First-principles data

trigonal TlCu(SO₄)₂ (space group P-3, #147) by DFT-r2SCAN → formation energy -1.22 eV atom⁻¹
Sr2ZnSnSe5 (space group Cmc21) by r2SCAN+rVV10 → first-neighbor distance r(Zn–Se) 2.36 Å, first-neighbor distance r(Sn–Se) 2.63 Å, first-neighbor distance r(Sr–Se) 3.04 Å